{"compound": "orthorhombic Al2MnZr", "space_group": "#63", "method": "r2SCAN", "average interband ε₂ between 800 and 2500 nm": 29}
{"compound": "monoclinic B5CoO10Y", "space_group": "#14", "method": "r2SCAN+U", "site-resolved magnetic moment (Co) [Bohr magnetons]": 2.62}
{"compound": "monoclinic Ce2NaS6Tl3", "space_group": "#12", "method": "r2SCAN+SOC", "magnitude of the valence-band spin splitting [meV]": 0.00, "coefficient α of the SOC-induced valence-band spin splitting [eV Å]": 0.00, "conduction-band spin splitting Δc [meV]": 0.00, "conduction-band spin-splitting constant α [eV Å]": 0.00}
{"compound": "rhombohedral Sb4Sn3", "space_group": "#166", "method": "r2SCAN+rVV10", "formation energy from the elements [eV atom⁻¹]": 0.0}
{"compound": "monoclinic Mo2O9SbY", "space_group": "#15", "method": "r2SCAN+SOC", "r2SCAN Eg w/ SOC [eV]": 3.44}
{"compound": "tetragonal Ba2RhSn4Zn3", "space_group": "#115", "method": "r2SCAN", "formation energy from the elements [eV atom⁻¹]": -0.5}
{"compound": "tetragonal Al3Pd12V", "space_group": "#123", "method": "r2SCAN", "average Bader charge of V [e]": 1.31, "average Bader charge of Pd [e]": -0.54, "average Bader charge of Al [e]": 1.72}
{"compound": "hexagonal N3SnZr4", "space_group": "#194", "method": "r2SCAN", "hyperbolic bandwidth [eV]": 0.00, "average interband ε₂ between 800 and 2500 nm": 40}